DFT results

freestanding (111)-oriented Hf0.5Zr0.5O2 thin film 8 cation layers thick, cut from the ferroelectric orthorhombic Pca2_1 phase, polar axis c, Hf and Zr in alternate planes, with 4 H2O taken up on each face per 45 Å² cell; r2SCAN+rVV10 (remark: not checked against measurements); mean cation Bader charge Q_B in cation layer 7 from the positively polarised surface: 2.67 e; mean cation Bader charge Q_B in cation layer 8 from the positively polarised surface: 2.68 e
freestanding (011)-oriented ZrO2 thin film 8 cation layers thick, cut from the ferroelectric orthorhombic Pca2_1 phase, polar axis c, with 3 H2O taken up on each face and 1 × (H⁺ taken off on the positive face and H⁺ added on the negative face) per 38 Å² cell; r2SCAN+rVV10 (remark: not checked against measurements); mean cation Bader charge Q_B in cation layer 7 from the positively polarised surface: 2.68 e; mean cation Bader charge Q_B in cation layer 8 from the positively polarised surface: 2.67 e
freestanding (001)-oriented HfO2 thin film 12 cation layers thick, cut from the ferroelectric orthorhombic Pca2_1 phase, polar axis c, 1×2 cell, with 1 × (O²⁻ added on the positive face and O²⁻ taken off on the negative face) per 52 Å² cell; r2SCAN+rVV10 (remark: not checked against measurements); mean cation Bader charge Q_B in cation layer 7 from the positively polarised surface: 2.66 e; mean cation Bader charge Q_B in cation layer 8 from the positively polarised surface: 2.66 e; mean cation Bader charge Q_B in cation layer 9 from the positively polarised surface: 2.66 e; mean cation Bader charge Q_B in cation layer 10 from the positively polarised surface: 2.66 e; mean cation Bader charge Q_B in cation layer 11 from the positively polarised surface: 2.65 e; mean cation Bader charge Q_B in cation layer 12 from the positively polarised surface: 2.56 e